HSE12s gives Ca$_{2}$MgZnN (No. 123) (remark: doubtful: the cell and its end members may not have kept one structure) a mixing energy relative to Ca$_{3}$ZnN and Mg$_{3}$ZnN in the Pm-3m structure of 7.401 meV atom⁻¹.